Computed values

With DFT-PBEsol, we obtain for Fe5Ir6Ga (space group C2/m) (remark: not the ground state) a volume of 12.7 Å³ per atom.